Calculations on amorphous Al2O3 covered by crystalline HfAlN2, interfacial oxygen 2 nm⁻² with r²SCAN (remark: a learned potential made the glass) yield a work function of the parted electrode of 4.093 eV and a unrelaxed work of separation of 3.215 J/m².